According to r²SCAN+rVV10, the reaction B-N + H2S → B-SH + H-N of one molecule with one B-N bond in amorphous sp²-bonded BN (at one 1.41 Å bond picked for a low transition state, with the attacked B bonded to 3 N, and the leaving N to 3 B at angles of 112° and 123° to the bond, in the product) (remark: the glass is a bond-switching model; other bonds change too; the attacked bond doesn't fully break) has a net atomic charge on the attacked B (Bader) of 2.12 e, a QTAIM charge of the leaving N atom of -1.95 e, a partial charge (Bader) on the molecule's S of -0.51 e and a transferred-H Bader charge of 0.41 e. At the r²SCAN+rVV10 level, the reaction B-N + HBr → B-Br + H-N of one molecule with one B-N bond in a-SiBCN containing 8 at.% H (Si28B24N54C8H10 cell) (at one 1.44 Å bond picked as typical, with the attacked B bonded to 2 N and 1 C, and the leaving N to 1 H and 2 B at angles of 104° and 114° to the bond, in the product) (remark: the glass is a bond-switching model; the molecule splits at another bond first) shows a net atomic charge on the attacked B (Bader) of 1.98 e, a QTAIM charge of the leaving N atom of -1.59 e, a partial charge (Bader) on the molecule's Br of -0.64 e and a transferred-H Bader charge of 0.42 e. At the r²SCAN+rVV10 level, the reaction B-O + HCl → B-Cl + H-O of one molecule with one B-O bond in BSG (Si30B8O72, B:Si = 4:15) (transition-state structure at a typical bond of length 1.37 Å, where the B under attack has 3 O neighbors and the departing O has 1 B and 1 Si, at 131° to the bond) (remark: the glass is a bond-switching model; the highest of 2 saddles) shows a net atomic charge on the attacked B (Bader) of 2.36 e, a QTAIM charge of the leaving O atom of -1.54 e, a partial charge (Bader) on the molecule's Cl of -0.65 e and a transferred-H Bader charge of 0.64 e.